Simulation summary

| crystal | space group | case | theory | result | measured |
|---|---|---|---|---|---|
| MoC | P-6m2 | on the lattice of VC | HSE06 | elastic modulus C33 1413 GPa; elastic modulus C44 403.7 GPa; Poisson's ratio (Voigt–Reuss–Hill average) 0.266; polycrystalline longitudinal sound velocity 10.28 km s⁻¹; polycrystalline transverse sound velocity 5.808 km s⁻¹; θD from elastic constants 922.1 K | unstrained MoC (phase not stated): Poisson's ratio 0.2038 (298 K, sample density 7.60 g/cm3, not fully dense), Debye temperature 620 K |
| HfSc2PdCu2Zn3 | Amm2 | +1.5% biaxial strain in the (001) plane, other dimensions held | r2SCAN | average distance from each atom to its closest neighbor 2.641 Å; d_min(Sc–first shell) 2.787 Å; maximum distance from Sc to its first-shell neighbors 3.452 Å | - |
| Mg₈SeTe₇ | Pmm2 | - | r2SCAN | polycrystalline transverse sound velocity 1.951 km s⁻¹; θD from elastic constants 203.7 K | - |
| Cs₂PbO₂ | P1̄ | - | r2SCAN | atomic volume 29.0 Å³ per atom | - |
| Co₁₀CuPd | P6̄m2 | - | TM | density of states within about 0.4 eV of the Fermi energy 0.864 states/eV per atom; spin polarization P close to the Fermi level -61.89 %; highest spin moment of any atom 1.769 μB | - |
| Ba₃Nb₂O₈ | R3̄m | keeping the Sr₃Nb₂O₈ lattice | HSE06 | calculated smallest valence-to-conduction band gap at the same k-point 6.427 eV; directional harmonic mean hole mass ⟨1/mh*⟩⁻¹ 1.264 m₀ | - |
| Ba₂Sr₂Se₃Te | Pmmm | (001) biaxial strain, ε = -2% | HSE06 | maximum distance from Ba to its first-shell neighbors 3.380 Å; out-of-plane strain normal to (001) 1.424 % | - |
| Mn5Co | Amm2 | - | vdW-DF2 | atomic volume 11.2 Å³ per atom | - |